{"compound": "Ca3Ru4Ge4", "space_group": "I-43m", "method": "Meep, on r2SCAN", "extinction ratio of the wire grid at 365 nm [dB]": 24.6, "wire-grid transmittance T at λ = 365 nm [%]": 65}